Simulation summary

DFT (r2SCAN) predicts that an In atom (neighbours O at 2.15, 2.20, 2.27, 2.28, 2.32 and 2.42 Å; nearest metal Zn at 3.16 Å; 2.58 Å from the defect) at an O vacancy (charge +1; the missing O was bonded to 3 In and 1 Zn; nearest metals In at 2.1 Å, Zn at 2.2 Å, In at 2.6 Å, In at 3.1 Å and In at 3.3 Å) in amorphous InGaZnO4 (cooled at 3 K/ps) (remark: not checked against measurements; a learned potential made the glass; it may ionize in a larger cell; this method's Ga and In couplings were 30 to 70% too small in two measured radicals; the isotropic part lacks core polarization; this form is never the stable one in HSE06) has an isotropic ¹¹⁵In hyperfine coupling of 534 MHz, a principal ¹¹⁵In hyperfine value (smallest in size) of 528 MHz, a principal ¹¹⁵In hyperfine value (middle in size) of 529 MHz and a principal ¹¹⁵In hyperfine value (largest in size) of 546 MHz. r2SCAN+rVV10 gives In-doped monoclinic ZrO₂ (P21/c) with In on 6.25% of cation sites and charge-compensating vacancies on 1.56% of O sites (stress-free, one quasi-random Zr30In2O63 cell) a density of 5.863 g/cm³ and an effective polar phonon frequency of 346 cm-1. r2SCAN+rVV10 gives tBuCOOH adsorbed on Co(0001), with a full layer of H in fcc hollows (coverage 1.19 per nm², intact) a deformation energy of the surface of 0.01 eV, a deformation energy of the adsorbate of 0.01 eV, an interaction energy of the deformed adsorbate and surface of -0.51 eV and a nonlocal dispersion term of the adsorption energy of -0.38 eV. optB88-vdW//rev-vdW-DF2 gives Ti(NH₃)Br₄(ads) on TiN(100) with N/Ti termination (remark: the same calculation in rev-vdW-DF2 missed its lab check) a formation energy (against Ti(s), HBr(g), NH3(g) and H2(g)) of -10.04 eV. r2SCAN+rVV10 gives an unsupported (011̄2) slab of corundum-type α-Ga₂O₃ (space group R3̄c) containing 14 cation layers (indexed on a 5.0 × 5.0 × 13.4 Å cell, bare) (remark: not checked against measurements) a spacing between cation layers 7 and 8 (counted from the surface, mean of both faces) of 1.528 Å. r2SCAN-D4//ωB97X-D3(BJ) gives NbOBr⁻ formation by electron attachment to gas-phase NbO₂Br with loss of a neutral oxygen atom (remark: not checked against measurements) a thermochemical threshold energy at 0 K of 5.12 eV. HISS predicts that a near-interface O vacancy in SiO₂/4H-SiC(112̄0) (3.9 Å into the amorphous SiO2 from interface 1, at a site bonded to 2 Si, Fermi level at the VBM of 4H-SiC, against O2 molecules) (remark: one site in one model; not converged with the cell's size; not checked against measurements) has a formation energy (charge +2) of 6.11 eV. r2SCAN on r2SCAN+rVV10 geometries gives a free-standing (110) film of 5 cation layers cut from cubic (Fm-3m) ZrO2 (bare, held to its symmetry) (remark: not checked against measurements) an energy of the crystal that it was cut from relative to the bulk monoclinic (P21/c) phase of 167.6 meV per cation. ωB97M-V/C-PCM//B3LYP-D4 gives the cleavage of the In–Sb bond by HCl in water for the In(OH)₂(H₂O)-SbH₂ cluster model of InSb (3 further explicit waters, etchant at 1 mol/L, its parts already together, an alternative to the lowest path found, a path on which the metal first binds the new group) (remark: this method missed its lab check; the vibrations don't confirm a saddle; the metal has fewer neighbors than in many solids, so may react far more easily than its film; the metal may hold too few waters; ωB97M-V's barriers on metals are below measured ones) a Gibbs energy barrier at 25 °C (largest rise from the reactants or any minimum reached first) of 172.6 kJ/mol. transition-state theory on HSE06-D3(BJ)//r2SCAN+rVV10 gives the reaction Si2H6(g) → Si2H5* + H* (dissociative adsorption) at the two atoms of the upper terrace's last dimer (bare Si and bare Si) on rebonded SB steps on clean Si(001)-(2×1) (4.73 nm² cell) (remark: r2SCAN+rVV10 missed its lab check on barriers; the steps were kept buckled, though a level form with spins is lower in some methods) a log10 of the rate constant of crossing the barrier in s⁻¹ (from the adsorbed state, 800 °C) of 10.1 and a log10 of the rate constant of crossing the barrier in s⁻¹ (from the adsorbed state, 1000 °C) of 10.4. DD-r2SCAN predicts that yttrium substituting for gallium (Y_Ga) in wurtzite GaN (P6₃mc, No. 186) (in its lowest form at each charge) (remark: not checked against measurements) has a relaxation volume (charge 0) of 11.3 Å³, a slope of the formation energy with tensile biaxial strain in the (001) plane (charge 0) of -268 meV/% and a slope of the formation energy with tensile strain under uniaxial stress along [100] (charge 0) of -90 meV/%. RPBE//rev-vdW-DF2 predicts that the reaction Ti(CH3C(CH2)CH3)F3* → TiF3* + CH3C(CH2)CH3* on Al-terminated γ-TiAl(110) (remark: this method puts whole depositions too far uphill; may include the slab's own magnetism) has a reaction energy (each species adsorbed separately) of 0.11 eV.